DFT results

With DFT-LDA, we obtain for W2SeTe3 (P-3m1) (remark: doubtful: it includes the strain energy of another functional's geometry) an energy relative to the P3m1 ordering with 7% unlike pairs of 1.311 meV atom⁻¹.